First-principles data

| Crystal | Case | Method | Remark | E$_{rel}$ of OH next to two trapped electrons (charge -1, hydride taken as zero) [eV] |
|---|---|---|---|---|
| interstitial H in amorphous In-Hf-Zn oxide (In:Hf:Zn = 3:1:2) | mean over sites | HSE06 (relaxed in HSE06) | a learned potential made the glass; not checked against measurements; some of its traps are shallow in r2SCAN, and may ionise in a larger cell | -0.34 |